DFT results

According to HSE06, neutral H at an interstitial site (H_{i}) in Sr-La-Ag-Al compound SrLa2Ag2Al7 (space group C2/m) (supercell size: 36 atoms) has a DOS near E_F (about ±0.4 eV) of 0.342 states/eV per atom.

According to r²SCAN, Cd at the In position (CdIn) in Ti-Au-In compound TiAuIn2 (space group P4/mmm) (1/16 substitution) has a DOS near E_F (about ±0.4 eV) of 0.543 states/eV per atom.

At the r²SCAN level, a neutral C vacancy (VC) (next to 3 Hf and 3 Sc) in scandium hafnium tin carbide Sc3HfSn2C2 (space group P3m1) (supercell size: 32 atoms) shows a DOS near E_F (about ±0.4 eV) of 0.382 states/eV per atom.

According to BEEF-vdW, a neutral Cr vacancy (VCr) in Ta-W-Cr compound TaWCr2 (space group Fm-3m) (supercell size: 32 atoms) has a DOS near E_F (about ±0.4 eV) of 0.764 states/eV per atom.

According to r2SCAN+D3(BJ), a neutral Au self-interstitial (Au_{i}) in gold silver telluride Au2AgTe4 (space group C2/c) (supercell size: 28 atoms) has a DOS near E_F (about ±0.4 eV) of 0.371 states/eV per atom.

According to vdW-DF-cx, Ti2WMoTe8 (space group P-6m2) has a DOS near E_F (about ±0.4 eV) of 0.417 states/eV per atom.

According to r²SCAN, the copper manganese selenide Cu4MnSe4 (space group I-42m) has a DOS near E_F (about ±0.4 eV) of 0.480 states/eV per atom, a spin polarization near the Fermi level of 40.83 % and a maximum atom-resolved spin moment of 3.861 Bohr magnetons.

According to PBEsol, trigonal BaSi2 has a DOS near E_F (about ±0.4 eV) of 0.341 states/eV per atom, a shear modulus (VRH average) of 40.81 GPa, an E_VRH of 98.38 GPa, a single-crystal elastic constant C11 of 123.3 GPa, a single-crystal elastic constant C12 of 34.79 GPa and a single-crystal elastic constant C13 of 30.52 GPa.

At the HSE06 level, Ta at the Sc position (TaSc) (next to 4 In and 8 Sc) in ordered Sc3In0.5Ga0.5 (space group P4/mmm) (1/24 substitution) shows a DOS near E_F (about ±0.4 eV) of 1.056 states/eV per atom.

According to LDA, the strontium calcium technetium oxide Sr2CaTcO6 (space group I4/m) has a DOS near E_F (about ±0.4 eV) of 0.504 states/eV per atom.

According to r²SCAN, the yttrium silver nickel germanide Y2AgNi3Ge4 (space group C222) has a DOS near E_F (about ±0.4 eV) of 0.438 states/eV per atom.

According to HSE06+D3(BJ), Hf2ZrTaS8 (space group P2/m) has a DOS near E_F (about ±0.4 eV) of 0.206 states/eV per atom.

According to r2SCAN+rVV10, a neutral Sc vacancy in LaScNi2Sn2 (space group C2/m) (24-atom cell) has a DOS near E_F (about ±0.4 eV) of 0.661 states/eV per atom.

According to PBEsol, Au at the Pd position (AuPd) (next to 12 Pd) in Ca-Pd compound CaPd7 (space group Fm-3m) (1/28 substitution) has a DOS near E_F (about ±0.4 eV) of 1.131 states/eV per atom.

According to r2SCAN-L, Zr10NiSnSb4 (space group C2) has a DOS near E_F (about ±0.4 eV) of 0.876 states/eV per atom.

At the r²SCAN level, the Ca-Pt-Cu compound CaPt3Cu2 (space group P6/mmm) shows a DOS near E_F (about ±0.4 eV) of 0.545 states/eV per atom.

At the rVV10 level, a neutral W vacancy (next to 2 S and 4 Se) in TaW3S5Se3 (space group Pm) (24-atom cell) (remark: doubtful: the average over energy may be far from the value at the Fermi level itself, and can even change the other way) shows a DOS near E_F (about ±0.4 eV) of 0.178 states/eV per atom.

At the r²SCAN level, Pb substituting for Ga in Ni2AuGa (space group P4/mmm) (1 in 8) (remark: doubtful: the average over energy may be far from the value at the Fermi level itself, and can even change the other way) shows a DOS near E_F (about ±0.4 eV) of 0.452 states/eV per atom.

According to TM, a neutral W vacancy (VW) in NbWSi2C4 (space group P3m1) (supercell size: 32 atoms) has a DOS near E_F (about ±0.4 eV) of 0.289 states/eV per atom.

At the r²SCAN level, a neutral Y vacancy (VY) in Y-Hf-Ni compound YHfNi (space group P4/nmm) (supercell size: 24 atoms) shows a DOS near E_F (about ±0.4 eV) of 0.910 states/eV per atom.

According to r²SCAN, a neutral Mg-on-Hf antisite (MgHf) in Mg-Hf-Al compound MgHfAl2 (space group P4/mmm) (supercell size: 32 atoms) has a DOS near E_F (about ±0.4 eV) of 0.321 states/eV per atom.

According to PBEsol, Ti at the Sc position (TiSc) in Sc-Co-Ga compound Sc2Co3Ga (space group R-3m) (1/8 substitution) has a DOS near E_F (about ±0.4 eV) of 1.242 states/eV per atom.

According to HISS, Ta at the Nb position (TaNb) (site 3 of 4) in niobium ruthenium aluminum carbide Nb8RuAl3C4 (space group Imm2) (12.5% Ta doping) has a DOS near E_F (about ±0.4 eV) of 0.273 states/eV per atom.

At the PBEsol level, a neutral Sc vacancy (VSc) (next to 1 B and 5 Cl) in Sc4BBrCl4 (space group C2/m) (supercell size: 30 atoms) shows a DOS near E_F (about ±0.4 eV) of 0.304 states/eV per atom.

According to HSE06, a neutral O vacancy (VO) in yttrium copper oxide YCu3O4 (space group Pm-3n) (supercell size: 32 atoms) (remark: doubtful: the average over energy may be far from the value at the Fermi level itself, and can even change the other way) has a DOS near E_F (about ±0.4 eV) of 0.263 states/eV per atom.

At the HISS level, a neutral Ca-on-Ni antisite (CaNi) in calcium palladium nickel boride CaPdNi3B (space group P6/mmm) (supercell size: 36 atoms) shows a DOS near E_F (about ±0.4 eV) of 0.247 states/eV per atom.

At the r²SCAN level, a neutral Ge-on-Sn antisite (GeSn) (next to 4 Ge) in ordered SnSi2.5Ge2.5C (space group P1) (supercell size: 28 atoms) shows a DOS near E_F (about ±0.4 eV) of 0.093 states/eV per atom.

According to TM, Ge at the Al position (GeAl) (6-fold site) in Cu-Al compound Cu2Al3 (space group P-3m1) (1/18 substitution) has a DOS near E_F (about ±0.4 eV) of 0.275 states/eV per atom.

At the WC level, ordered PtNi2Al2.5Ga0.5 (space group I4mm) (far configuration) shows a DOS near E_F (about ±0.4 eV) of 0.409 states/eV per atom.

According to r2SCAN+rVV10, a neutral Ba vacancy (VBa) (12-fold site) in barium lanthanum iron oxide Ba3LaFe2O9 (space group P-3m1) (supercell size: 30 atoms) has a DOS near E_F (about ±0.4 eV) of 0.179 states/eV per atom, a spin polarization near the Fermi level of -0.80 %, a total spin moment per cell of 12.73 Bohr magnetons and a maximum atom-resolved spin moment of 2.645 Bohr magnetons.

At the LDA level, a neutral P vacancy (VP) in La3P2S (space group P-3m1) (supercell size: 54 atoms) shows a DOS near E_F (about ±0.4 eV) of 0.350 states/eV per atom.

At the r²SCAN level, Si at the Co position (SiCo) in C15 TiCo2 (1/16 substitution) shows a DOS near E_F (about ±0.4 eV) of 1.257 states/eV per atom.